DFT results

Q: What does HSE06 hybrid DFT give for the (1 1 0) face of rutile (titania) (12.9 Å slab)?
A: The electron affinity χ is 4.8 eV.
Experiment gives TiO2 (rutile, P42/mnm) an electron affinity of 4 eV.